Simulation summary

At the r2SCAN+rVV10 level, KAgBiCl$_{6}$ (C2) shows a mean Bader basin volume V$_{Bader}$ of K of 21.9 Å^3, a mean Bader basin volume V$_{Bader}$ of Ag of 17.0 Å^3, a mean Bader basin volume V$_{Bader}$ of Bi of 20.6 Å^3 and a mean Bader basin volume V$_{Bader}$ of Cl of 34.1 Å^3.
According to r²SCAN, LaRu$_{2}$Zn$_{2}$B (P4/mmm) has a La 5d PDOS per atom integrated over occupied states of 2.3, a DOS-weighted average of E − E$_{F}$ over occupied La 5d states of -2.46 eV, a La 4f PDOS per atom integrated over occupied states of 0.2, a DOS-weighted average of E − E$_{F}$ over occupied La 4f states of -1.58 eV, a Ru 4d PDOS per atom integrated over occupied states of 7.5 and a DOS-weighted average of E − E$_{F}$ over occupied Ru 4d states of -2.15 eV.
According to r2SCAN+rVV10, Bi$_{3}$S$_{4}$Cl (C2/m) has a hole eff. mass (b direction) of 0.23 m_e, an a-axis hole mass m$_{h}$,a of 0.37 m_e and an effective hole mass along the ab-plane normal of 1.2 m_e.
At the r²SCAN level, BaBiMgF$_{7}$ (P2$_{1}$/c) shows a mean Bader basin volume V$_{Bader}$ of Ba of 24.2 Å^3, a mean Bader basin volume V$_{Bader}$ of Bi of 16.4 Å^3, a mean Bader basin volume V$_{Bader}$ of Mg of 4.5 Å^3 and a mean Bader basin volume V$_{Bader}$ of F of 14.5 Å^3.
At the r2SCAN+rVV10 level, Ag$_{2}$HgSiTe$_{2}$Se$_{2}$ (Fmm2) shows a B/G of 3.83, a speed of longitudinal sound waves of 3.25 km/s, a v$_{t}$ of 1.43 km/s, a Debye velocity of 1.62 km/s, a Debye characteristic temperature of 158 K and an amorphous limit of the lattice thermal conductivity of 0.37 W/(m K).
At the r²SCAN level, La4Sn2N (I4/mmm) shows a bulk modulus of 63 GPa.
According to r2SCAN+SOC, Ag$_{2}$P$_{2}$O$_{5}$F$_{2}$ (C2/c) has a valence-band spin splitting Δ$_{v}$ of 0.00 meV, a spin-splitting parameter α of the valence band of 0.00 eV Å, a spin-splitting energy ΔE (CB) of 0.00 meV and a k-linear conduction-band spin-splitting coefficient of 0.00 eV Å.
At the r²SCAN level, Pd$_{6}$GaSn (P4/mmm) shows a Sn 5s PDOS per atom integrated over occupied states of 1.4, a DOS-weighted average of E − E$_{F}$ over occupied Sn 5s states of -7.55 eV, a Sn 5p PDOS per atom integrated over occupied states of 2.4 and a DOS-weighted average of E − E$_{F}$ over occupied Sn 5p states of -4.19 eV.
According to r2SCAN+rVV10, KLi$_{2}$YCl$_{6}$ (R3) has a mean atomic volume of 24.0 Å³/atom.
At the r²SCAN level, ScPd$_{6}$Tl (P4/mmm) shows a Sc 3d PDOS per atom integrated over occupied states of 1.7, a DOS-weighted average of E − E$_{F}$ over occupied Sc 3d states of -2.49 eV, a Pd 4d PDOS per atom integrated over occupied states of 9.4, a DOS-weighted average of E − E$_{F}$ over occupied Pd 4d states of -2.51 eV, a Tl 6s PDOS per atom integrated over occupied states of 1.4 and a DOS-weighted average of E − E$_{F}$ over occupied Tl 6s states of -6.67 eV.
At the r²SCAN level, CaPdAuBi (F$\bar{4}$3m) shows a density of states at the Fermi energy of 0.32 per eV per atom.
At the r²SCAN level, ZrRh2Cu (P4/mmm) shows a bare conduction-electron plasma energy E$_{p}$ of 4.41 eV, a lowest bare plasma energy over all polarisations of 3.84 eV, a lowest plasmon energy ħω_pl of 9.70 eV, an absorptance averaged over the solar spectrum in the opaque limit of 44 %, a daylight transmission at 10 nm thickness of 11 % and a width of the hyperbolic region of 0.00 eV.
At the HSE06 level, Pr$_{2}$Te$_{4}$O$_{11}$ (C2/c) (remark: 4f levels left out) shows a calculated energy band gap of 4.66 eV.
At the r2SCAN+rVV10 level, the 121Sb Mössbauer spectrum of Pb$_{2}$SbI (R$\bar{3}$m) shows a Sb Mössbauer isomer shift with respect to InSb of 0.14 mm/s, a Sb quadrupole interaction eQV_zz of 2.34 mm/s, a V$_{zz}$ at the Sb nucleus of -5.33 ×10²¹ V/m² and an EFG asymmetry (Sb) of 0.00.
At the r2SCAN+rVV10 level, In$_{2}$SiF$_{6}$ (Fmmm) shows a bulk modulus of 20 GPa.
According to r2SCAN+rVV10, La4N2Te2S (C2/m) has a V$_{zz}$ at the N nucleus of -1.49 ×10²¹ V/m², an EFG asymmetry (N) of 0.63, a modulus of the nitrogen nuclear quadrupole coupling e²Qq/h of 0.735 MHz, a highest NQR transition frequency for N of 0.667 MHz, a V$_{zz}$ at the Te nucleus of -2.06 ×10²¹ V/m² and an EFG asymmetry (Te) of 0.04.